Relaxed structures from a DFT study of an ordered monolayer of the carboxylic acid C9H18O2 (R-COOH → RCOO* + ½ H2, R = octyl) on bare Mo(110)

They can include metastable forms, forms that only their symmetry keeps from distorting, and reference structures, such as a clean host or a free molecule. Many lattices were held, and may come from another functional. Learned potentials proposed many of the starting structures, and made any amorphous part.

A slab (9 C, 17 H, 16 Mo and 2 O atoms), relaxed in rev-vdW-DF2 with the first 8 atoms held:
44
Lattice="-5.4456 0 0 -0.9076 -5.1342 0 0 0 36" pbc="T T F"
Mo -5.446 -3.851 1
Mo -2.723 -3.851 1
Mo -3.63 -1.284 1
Mo -0.908 -1.284 1
Mo -4.538 -2.567 3.223
Mo -1.815 -2.567 3.223
Mo -2.723 0 3.223
Mo 0 0 3.223
Mo -3.603 -1.274 5.445
Mo -0.906 -1.297 5.432
Mo -5.459 -3.843 5.472
Mo -2.731 -3.837 5.479
Mo -4.57 -2.546 7.631
Mo -2.745 -0.055 7.619
Mo -0.081 -0.038 7.586
Mo -1.816 -2.58 7.697
O -4.424 -3.941 9.25
O -1.322 -3.904 9.341
C -5.579 -3.218 9.551
H -1.338 -0.849 10.307
C -5.491 -2.486 10.868
H -4.541 -1.922 10.871
H -2.151 -2.121 11.237
C -1.211 -1.545 11.159
H -5.414 -3.254 11.666
H -2.963 -4.105 11.82
C -0.978 -0.736 12.433
H -5.43 -0.248 12.368
C -2.942 -4.796 12.684
H -3.038 -0.128 12.725
H -0.924 -1.417 13.304
H -3.65 -2.165 13.433
H -1.662 -3.596 13.946
C -2.684 -4.024 13.978
H -4.712 -3.316 14.253
C -3.683 -2.904 14.256
H -2.684 -4.731 14.83
H -4.397 -0.31 15.066
C -3.429 -2.195 15.587
H -2.397 -1.796 15.59
H -5.451 -1.452 15.928
C -4.419 -1.066 15.868
H -3.469 -2.939 16.405
H -4.197 -0.555 16.818

A slab (9 C, 17 H, 16 Mo and 2 O atoms), relaxed in rev-vdW-DF2 with the first 8 atoms held:
44
Lattice="-5.4456 0 0 -0.9076 -5.1342 0 0 0 36" pbc="T T F"
Mo -5.446 -3.851 1
Mo -2.723 -3.851 1
Mo -3.63 -1.284 1
Mo -0.908 -1.284 1
Mo -4.538 -2.567 3.223
Mo -1.815 -2.567 3.223
Mo -2.723 0 3.223
Mo 0 0 3.223
Mo -0.898 -1.287 5.427
Mo -5.466 -3.834 5.475
Mo -2.731 -3.833 5.48
Mo -3.611 -1.273 5.456
Mo -4.626 -2.574 7.644
Mo -2.709 -0.089 7.588
Mo -0.09 -0.034 7.63
Mo -1.867 -2.551 7.697
O -4.685 -4.097 9.164
O -1.545 -3.875 9.339
C -5.759 -3.243 9.514
H -3.979 -1.288 10.268
C -5.629 -2.556 10.853
H -0.973 -1.784 10.887
C -4.268 -1.922 11.13
H -3.494 -2.708 11.203
H -5.875 -3.301 11.638
H -3.557 -4.909 11.813
H -5.078 -0.295 12.287
C -4.288 -1.063 12.393
C -2.954 -0.38 12.691
H -2.168 -1.147 12.821
H -4.585 -1.683 13.262
H -2.285 -3.312 13.408
H -4.705 -3.867 13.811
C -3.915 -4.632 13.938
C -2.591 -3.944 14.265
H -1.796 -4.707 14.377
H -3.322 -0.112 14.805
H -0.99 -1.778 15.011
H -3.448 -2.333 15.423
C -2.651 -3.092 15.533
C -1.323 -2.406 15.855
H -5.976 -3.147 16.048
H -2.955 -3.73 16.383
H -1.402 -1.758 16.743
